## zincite (ZnO), N–N complex (N_O–N_O), charge -1, spin 1/2, about Cs symmetry, nucleus: Zn with 2 N at 1.95 to 1.96 Å and 2 O at 2.01 Å, 1.95 Å from the atom with the most spin
PBEsol on HSE06 geometries results
quadrupole coupling constant of ⁶⁷Zn: 1.62 MHz
atomic spin population (Voronoi partitioning): 0.077 electrons

## InGaZnO₄ (space group #10), Sn–vacancy complex (Sn_Ga–Vac_Ga), Ga and Zn ordered in rows, charge -1, spin 1/2, about C1 symmetry, nucleus: Zn with 4 O at 1.91 to 1.98 Å, 2.3 Å from the atom with the most spin
r²SCAN on HSE06 geometries results
remark: this charge is never the stable one
quadrupole coupling constant of ⁶⁷Zn: -11.4 MHz
atomic spin population (Voronoi partitioning): 0.035 electrons